Simulation summary

| Crystal | Symmetry | System | Method | Remark | Ionization potential [eV] | experimental value |
|---|---|---|---|---|---|---|
| WMo3Se4Te4 | Cm | isolated sheet, 1L | r2SCAN+D3(BJ)-ATM | doubtful | 5.7 | - |
| ScI3 (scandium(III) iodide) | - | lutetium replacing scandium (Lu_{Sc}) in a sheet, 1-in-8 replacement | DFT-HSE06 | - | 7.0 | - |
| Na2TlPS4(100) surface | I-42m | 14.1 Å thick | SOGGA | - | 5.6 | - |
| Ag2TeI4(100) surface | I4/m | 12.0 Å thick | HLE17 | - | 7.5 | - |
| CdHg2Zn2S5(11-20) surface | R3m | 8.0 Å thick | HSEsol+SOC | - | 6.5 | - |
| KNaPdSe2(110) surface | Cmc21 | 7.1 Å thick | DFT-PBEsol | - | 3.8 | - |
| NaMg2InSe4(100) surface | I-42m | 9.4 Å thick | DFT-HSE06 | - | 6.0 | - |
| MgGaAs(100) surface | C2 | 7.4 Å thick | DFT-PBEsol | - | 4.6 | - |
| ZnSe | Pmmn | (010) surface, 6.1 Å film | WC | - | 5.8 | ZnSe (phase not stated): ionisation energy 6.82 eV (photothreshold) |
| CdAs2 (cadmium diarsenide) | P21/c | (010) slab, 8.0 Å thick | DFT-HSE06 | - | 4.9 | - |
| CoTeO3 (cobalt(II) tellurite) | Pnma | (001) slab, 10.5 Å thick | r2SCAN+rVV10 | not the ground state | 5.2 | - |
| K3OBr | P4/mbm | (100) surface, 18.2 Å film | DFT-PBEsol | - | 1.6 | - |
| Mg2Cd3S4Se | R3m | (11-20) surface, 8.2 Å film | DFT (LDA) | - | 6.0 | - |
| ordered PtS0.75Se1.25 | - | isolated sheet | DFT-PBEsol | doubtful | 5.6 | - |
| Ca2SiO4 (calcium orthosilicate) | C2/c | (010) slab, 11.0 Å thick | DFT (LDA) | - | 6.5 | - |
| ordered Cd0.6Hg0.4Te(100) surface | Imm2 | 4.6 Å thick | r2SCAN+D3(BJ) | - | 5.4 | - |
| RbCaCl3 (rubidium calcium trichloride) | P4/mbm | (100) slab, 3.7 Å thick | WC | - | 6.2 | - |
| Sr3Si2As4(001) surface | C2/c | 9.3 Å thick | DFT-r2SCAN | - | 4.3 | - |
| Ca3Zn2As4(010) surface | C2/m | 6.2 Å thick | DFT-r2SCAN | - | 3.5 | - |
| ZrBrCl | - | neutral bromine-on-chlorine antisite (Br_{Cl}) in a sheet, 36-atom simulation cell | DFT-r2SCAN | - | 4.6 | - |
| Sc2Se3 (scandium sesquiselenide) | Fddd | (010) slab, 10.7 Å thick | DFT-r2SCAN | - | 5.6 | - |
| PtSe2 (platinum(IV) selenide) | R-3m | isolated sheet, 5 ML | DFT-HSE06 | - | 5.2 | - |
| PbSn5Se6(010) surface | C2/m | 12.7 Å thick | r2SCAN+rVV10 | - | 4.7 | - |
| Ga2SeS | Cm | sheet, 2 layers | PBEsol+D3(BJ) | doubtful | 5.6 | - |